Formula  Case  Method  Remark  Result
amorphous In-Ga oxide (In:Ga = 2:1)  O atom (bonded to 3 In and 1 Ga; 2.39 Å from the defect) at interstitial H (charge -1; as H on metal; nearest metals In at 1.8 Å, In at 2.0 Å, In at 2.1 Å, Ga at 3.2 Å and In at 3.5 Å)  DFT (r2SCAN)  such values missed their lab check; a learned potential made the glass; usually not the lowest form at this charge  nuclear quadrupole coupling constant C_Q of ¹⁷O -2.53 MHz; η_Q 0.17
amorphous Ga-Zn oxide (Ga:Zn = 5:1)  O atom (bonded to 2 Ga and 1 Zn at 1.82 to 2.00 Å), defect-free, quenched sample 7  DFT (r2SCAN)  such values missed their lab check; a learned potential made the glass  nuclear quadrupole coupling constant C_Q of ¹⁷O 5.74 MHz; η_Q 0.26
In2O3 in the amorphous phase  O atom (bonded to 3 In; 1.90 Å from the defect) at interstitial H (charge +1; as a hydroxyl; nearest metals In at 2.4 Å, In at 2.7 Å, In at 2.7 Å, In at 2.8 Å and In at 2.8 Å)  DFT (r2SCAN)  such values missed their lab check; a learned potential made the glass  nuclear quadrupole coupling constant C_Q of ¹⁷O 4.09 MHz; η_Q 0.38
InGaZnO4 in the amorphous phase  O atom (bonded to 2 In and 2 Zn; to 2 In and 1 Zn without the defect; 3.96 Å from the defect) at an O vacancy (charge +2; the missing O was bonded to 1 In, 1 Ga and 2 Zn; nearest metals Zn at 2.2 Å, Zn at 2.4 Å, Ga at 2.5 Å, In at 2.6 Å and Ga at 3.5 Å)  LAK on r2SCAN geometries  such values missed their lab check; a learned potential made the glass  nuclear quadrupole coupling constant C_Q of ¹⁷O -3.28 MHz
amorphous mixed oxide of indium, gallium and zinc in the atomic proportions 1:4:1  O atom (bonded to 1 In and 2 Ga; 2.35 Å from the defect) at interstitial H (charge -1; as a hydroxyl; nearest metals Zn at 2.7 Å, In at 2.7 Å, In at 3.1 Å, Zn at 3.2 Å and Ga at 3.3 Å)  HSE06 on r2SCAN geometries  such values missed their lab check; a learned potential made the glass; metals trap two of the electrons, and in HSE06 such forms are almost never as stable as charge +1  nuclear quadrupole coupling constant C_Q of ¹⁷O 4.87 MHz
amorphous Ga-Zn oxide (Ga:Zn = 1:1)  O atom (bonded to 2 Ga and 1 Zn; 2.96 Å from the defect) at an O vacancy with one H 2.4 Å away (charge -1; as H on metal; the missing O was bonded to 1 Ga and 2 Zn; the metals nearest to the vacant site are Ga at 1.4 Å, Zn at 1.6 Å, Zn at 1.7 Å, Ga at 3.3 Å and Ga at 3.4 Å)  LAK on r2SCAN geometries  such values missed their lab check; a learned potential made the glass; metals trap two of the electrons  nuclear quadrupole coupling constant C_Q of ¹⁷O 5.25 MHz
amorphous mixed oxide of indium, gallium and zinc in the atomic proportions 2:1:3  O atom (bonded to 1 In, 1 Ga and 1 Zn; 3.72 Å from the defect) at interstitial H (charge -1; as a hydroxyl; nearest metals In at 2.5 Å, In at 2.5 Å, Zn at 2.9 Å, In at 2.9 Å and Zn at 3.0 Å)  LAK on r2SCAN geometries  such values missed their lab check; a learned potential made the glass; metals trap two of the electrons, and in HSE06 such forms are almost never as stable as charge +1; includes a lasting rearrangement of the glass  nuclear quadrupole coupling constant C_Q of ¹⁷O 3.88 MHz
amorphous mixed oxide of indium, gallium and zinc in the atomic proportions 2:3:1  O atom (bonded to 1 In, 1 Ga and 2 Zn; 3.04 Å from the defect) at an O vacancy holding one H (charge -1; as H on metal; the missing O was bonded to 1 In, 1 Ga and 1 Zn; nearest metals In at 1.8 Å, Zn at 2.1 Å, Ga at 2.3 Å, In at 3.2 Å and In at 3.3 Å)  LAK on r2SCAN geometries  such values missed their lab check; a learned potential made the glass; it may ionize in a larger cell; metals trap two of the electrons, and in HSE06 such forms are almost never as stable as charge +1; includes a lasting rearrangement of the glass  nuclear quadrupole coupling constant C_Q of ¹⁷O -2.43 MHz